A surface Al atom (bonded to 4 O, and to Cl of the adsorbate; 1.5 Å below the adsorbate-free surface's top heavy atom) beside reacted HCl (split into Cl (on Al) and H (on O)) on amorphous Al$_2$O$_3$ bearing 7.2 OH groups per square nanometer (surface concentration Γ = 0.90 nm⁻²) was studied in r2SCAN ΔSCF on r2SCAN+rVV10 geometries (remark: its lab check passed, but had no case like this; one small patch, and a learned potential made the glass; the surface is metastable, as it has a lower form; other products may be lower), where its ΔE$_B$(Al 2p3/2) relative to the substrate line equals 0.74 eV, its Al 2p3/2 initial-state shift vs. the substrate line equals 0.57 eV and its final-state relaxation term in BE(Al 2p3/2) − BE(substrate Al 2p3/2) equals 0.17 eV.
Within RPBE ΔSCF on r2SCAN+rVV10 geometries, a surface Al atom (bonded to 6 Ni and 4 Al, and to O of the adsorbate; level with the adsorbate-free surface's top heavy atom; one of 2 alike) beside intact adsorbed acetone on bare NiAl(110) (coverage 1.08 per nm²) (remark: its lab check passed, but had no case like this) is found to have a ΔE$_B$(Al 2p3/2) relative to the substrate line of 0.42 eV.